Calculated properties

When the 197Au nuclear gamma resonance (NGR) spectrum of monoclinic AuNaSe2 [P21/c] is calculated with r2SCAN meta-GGA, the nuclear quadrupole splitting of Au is 2.21 mm/s, the electric field gradient Vzz at Au is 20.6 ×10²¹ V/m² and the ηQ(Au) is 0.22.
When W on Ta's site in Ba2YTaO6 [Fm-3m] (in the growth that favours it most) is calculated with r2SCAN with HSE06 band edges (remark: further charges may be stable; The perfect crystal gains by a distortion that a defect or a carrier set off in another calculation, so it is probably unstable at 0 K, and these numbers are for the undistorted form), the energy of formation for net charge +1 with the electron chemical potential at the VBM is -3.65 eV, the energy of formation for net charge 0 with the electron chemical potential at the VBM is 0.34 eV, the energy of formation for net charge -1 with the electron chemical potential at the VBM is 4.67 eV and the energy of formation for net charge -2 with the electron chemical potential at the VBM is 9.41 eV.
We ran HSE06 hybrid DFT on the point defect C(N) in O0.4545Si0.3636N0.1818 glass (arithmetic mean over sites) (remark: this method failed its lab check in oxides; a learned potential made the glass; HSE06 spreads holes too much in silica; often metastable; the carrier often lies away from the defect) and found that its trap level Et − Ev (2+/1+) is 0.13 eV and its trap depth Ec − Et (2+/1+) is 5.32 eV.
We ran r2SCAN with spin–orbit coupling on tetragonal FePd12Sb3 [P4/mmm] and found that its MCA constant is -0.27 MJ/m³ and its MCA energy is -0.43 meV per magnetic atom.